| Crystal | Space group | System | Method | Remark | Mean transverse strain [%] |
|---|---|---|---|---|---|
| PdCo | R-3m | +2% uniaxial strain along [0001] | PBEsol | - | -0.442 |
| MnCuO2 | C2/m | -1.5% uniaxial strain along [010] | PBEsol | doubtful | 0.340 |